PBEsol at r2SCAN's lattice run on α-aluminum(III) oxide in R3̄c, C-Zr pair (C(O)–Zr(Al)), charge -1, C1 symmetry finished: mean C–Al distance (defect C to 2 Al neighbours) = 1.871 Å